Calculated properties

CuIr3 (space group Cmmm) was studied in PBEsol (remark: without LO-TO splitting), where its highest Γ-point phonon frequency equals 220 cm^-1.
SrBaRbO6I (space group R3) was studied in PBEsol (remark: without LO-TO splitting), where its highest Γ-point phonon frequency equals 672 cm^-1.
ZnPb2HgTe4 (space group C2/m) (fixed HgSn2ZnTe4 cell) was studied in PET-OMat-S (machine-learned potential) (remark: without LO-TO splitting), where its highest Γ-point phonon frequency equals 127 cm^-1.
Within PET-OMat-S (machine-learned potential), CdHg4Se2Te3 (space group Imm2) (-0.5% biaxial strain parallel to (010)) (remark: without LO-TO splitting) is found to have a highest Γ-point phonon frequency of 158 cm^-1.
Within PBEsol, Ta2SrBa3O9 (space group P-3m1) (ε_biax = +2.4% in the (10-10) plane, all other strains zero) (remark: without LO-TO splitting) is found to have a highest Γ-point phonon frequency of 801 cm^-1.
C54 TiSi2 (ε_biax = -3.6% in the (001) plane, all other strains zero) was studied in PBEsol (remark: without LO-TO splitting), where its highest Γ-point phonon frequency equals 467 cm^-1.
Within PBEsol, HgAs4Sb4S (space group R3m) (remark: without LO-TO splitting) is found to have a highest Γ-point phonon frequency of 227 cm^-1.
LiCu (space group Pm-3m) (fixed PdLi cell) was studied in HSE06 (remark: without LO-TO splitting), where its highest Γ-point phonon frequency equals 359 cm^-1.
Within PBEsol, SnMgRb2Se4 (space group I-4) (remark: without LO-TO splitting) is found to have a highest Γ-point phonon frequency of 300 cm^-1.
Au2Ca4AsP (space group P2/m) was studied in PBEsol (remark: without LO-TO splitting), where its highest Γ-point phonon frequency equals 257 cm^-1.
Within vdW-DF-cx, Zr2Te (space group P-3m1) (remark: without LO-TO splitting) is found to have a highest Γ-point phonon frequency of 249 cm^-1.
VTaNb2C2 (space group Cm) was studied in PBEsol (remark: without LO-TO splitting), where its highest Γ-point phonon frequency equals 721 cm^-1.